Simulation summary

Task: estimate the SCAN result for LiAgGa₂S₄ (space group I-42m, No. 121).
Answer: calculated Eg 1.83 eV

Q: What does HSE06 give for Ca₄ZnCdAs₄ (space group Cm, No. 8)?
A: The calculated Eg is 1.61 eV.

Task: estimate the PBEsol result for La2Al2SeS3 (space group Pm).
Answer: calculated Eg 0.83 eV

Task: estimate the HSE06 result for SrCaRu₂P₂ (space group Imma, No. 74).
Answer: calculated Eg 0.00 eV

Q: What does LDA give for t-zirconium dioxide (+3% shear, axes [100] and [001])?
A: The calculated Eg is 3.82 eV.
Experiment gives unstrained ZrO2 (tetragonal, P42/nmc) a band gap of 5.8 eV.

Q: What does mTASK give for Cs5F4Cl (space group C2/m)?
A: The calculated Eg is 8.83 eV.

Task: estimate the DD-r²SCANH result for alpha-strontium metasilicate (space group C2/c, No. 15).
Answer: calculated Eg 8.59 eV

Q: What does DD-r²SCANH give for Al2O3 (space group R-3)?
A: The calculated Eg is 10.01 eV.
Experiment gives Al2O3 (sapphire, R-3c) a band gap of 9.0 eV.